- InSeO3F in P21/m, P substituting for O (2-fold site), site fraction 1/12: HISS calculated maximum gap around the Fermi energy 2.474 eV, calculated HOMO-LUMO gap 2.474 eV, net μ<sub>spin</sub> per cell 1 Bohr magnetons, maximum local spin moment 0.467 Bohr magnetons